DFT (r2SCAN) gives a neutral Zn vacancy (site 2 of 2) in MgBeZn2Te4 (P3m1) (32-atom cell, from the pure elements) (remark: doubtful) a formation energy of 2.52 eV. hybrid DFT (HSE06) gives CoFePd4Pt3 (Cm, no. 8) a magnetic moment of 0.93 μB/atom. PBEsol+DMFT gives the (110) surface of IrRhAl2 (Fm-3m) (6.3 Å film) a largest lasting moment of a d shell in the paramagnet of 0.073 μB, a largest instantaneous moment of a d shell of 1.125 μB and a mass enhancement of the quasiparticles of 1.050. DFT (r2SCAN) gives tellurium at the phosphorus position (site 2 of 5) in AsIn6P5 (Pm, no. 6) (1/10 substitution) (remark: doubtful) a substitution energy of 0.82 eV.